[rev-vdW-DF2] Ru(2,3-dimethylbutadiene)(CO)₃* → Ru(CO)₃* + 2,3-dimethylbutadiene* on Ru(101̄5), dmbd: 2,3-dimethylbutadiene (remark: it probably has a faster way to split; DFT didn't follow the whole path): ruthenium-carbon distance in the activated complex (bond being broken) = 2.65 Å, ν_imag of the transition state (magnitude, slab frozen) = 51 cm⁻¹, net QTAIM charge on the adsorbate in the transition state = -1.27 e, ZPE correction to the forward barrier = -0.07 eV